Q: What does HSE06 give for a silicon–hydrogen defect pair (Si(Hf)–H(i)) in baddeleyite-type hafnium oxide (charge 0, spin 1/2, about C1 symmetry, nucleus: Hf with 7 O at 2.04 to 2.24 Å, 3.37 Å from the atom with the most spin) (remark: this charge is never the stable one; the isotropic part lacks core polarization)?
A: The A_iso(¹⁷⁷Hf) is 11.6 MHz and the ¹⁷⁷Hf dipolar HFC A_dip (A∥ = A_iso + 2A_dip) is 0.90 MHz.